We ran AM05 on In2Ga2SeTe3 (R3m) and found that its density of states within about 0.2 eV of the Fermi energy is 0.346 states/eV per atom. We ran DFT (r2SCAN) on orthorhombic S3Ta (Cmcm) and found that its density of states within about 0.2 eV of the Fermi energy is 0.214 states/eV per atom. We ran r2SCAN+SOC on tetragonal Mn8Sn (I4/mmm) (+1% uniaxial deformation along [001]) and found that its density of states within about 0.2 eV of the Fermi energy is 1.012 states/eV per atom. When monoclinic Mo2S3 (P2_1/m) is calculated with GFN1-xTB (tight binding) (remark: doubtful: it relaxed to a cell whose proportions differ from the given one's by over 8%), the density of states within about 0.2 eV of the Fermi energy is 0.284 states/eV per atom. We ran DFT (LDA) on HgBeP (P63/mmc) and found that its density of states within about 0.2 eV of the Fermi energy is 0.276 states/eV per atom. We ran WC on Mn4N (Pm-3m) (remark: doubtful) and found that its density of states within about 0.2 eV of the Fermi energy is 0.953 states/eV per atom, its spin polarization near the Fermi level is 60.09 % and its highest spin magnetic moment among all atomic sites is 2.774 Bohr magnetons. In the lab, it shows an ordered moment of 3.8 μB (for Mn, 1a site). We ran DFT-PBEsol on rock-salt InP (Fm-3m) (at 1 GPa) and found that its density of states within about 0.2 eV of the Fermi energy is 0.523 states/eV per atom, its average Fermi velocity is 7.578 10⁵ m/s, its arithmetic mean of the Voigt and Reuss shear moduli is 39.93 GPa, its Young's modulus (Voigt–Reuss–Hill average) is 104.4 GPa, its C11 is 180.6 GPa and its C12 is 44.72 GPa. As measured, InP (F-43m) at ambient pressure has a shear modulus of 33 GPa and a Young's modulus of 95 GPa (polycrystal). When Ta5Mn4Ni (P4/mmm) (at 16 GPa) is calculated with r2SCAN-L, the density of states within about 0.2 eV of the Fermi energy is 0.556 states/eV per atom. We ran SOGGA on cubic Ni4SbZr (F-43m) ((001)-plane biaxial strain: +2.4%, cell clamped out of plane) and found that its density of states within about 0.2 eV of the Fermi energy is 0.643 states/eV per atom, its spin polarization near the Fermi level is -37.50 % and its highest spin magnetic moment among all atomic sites is 0.259 Bohr magnetons. When tetragonal Cr2N (I4_1/amd) is calculated with r2SCAN+rVV10, the density of states within about 0.2 eV of the Fermi energy is 0.968 states/eV per atom and the total-energy difference E − E_P-31m is 64.77 meV per atom. We ran hybrid DFT (HSE06) on tetragonal Mg2Se5SnZn2 (I4mm) and found that its density of states within about 0.2 eV of the Fermi energy is 0.111 states/eV per atom. When rhombohedral Nb2V2W (R-3m) (fixed V2WMn2 cell) is calculated with DFT-PBEsol, the density of states within about 0.2 eV of the Fermi energy is 0.918 states/eV per atom, the arithmetic mean of the Voigt and Reuss shear moduli is 80.62 GPa, the Young's modulus (Voigt–Reuss–Hill average) is 228.0 GPa, the C11 is 540.2 GPa, the C12 is 383.8 GPa and the C13 is 395.6 GPa. When trigonal Hg2MgTe3 (P-3m1) is calculated with BLYP, the density of states within about 0.2 eV of the Fermi energy is 0.602 states/eV per atom. We ran DFT (r2SCAN) on orthorhombic B4Fe (Pnnm) ((001) in-plane biaxial strain of +1.5%) and found that its density of states within about 0.2 eV of the Fermi energy is 0.370 states/eV per atom, its strain energy per atom is 6.676 meV per atom and its mean in-plane stress (negative in compression) is 9.866 GPa. When rhombohedral C4NNb5 (R-3m) is calculated with AM05, the density of states within about 0.2 eV of the Fermi energy is 0.387 states/eV per atom. When orthorhombic TeZr2 (Cmcm) ((010) in-plane biaxial strain of +3%) is calculated with hybrid DFT (HSE06), the density of states within about 0.2 eV of the Fermi energy is 0.432 states/eV per atom, the strain energy per atom is 22.35 meV per atom and the mean in-plane stress (negative in compression) is 5.175 GPa.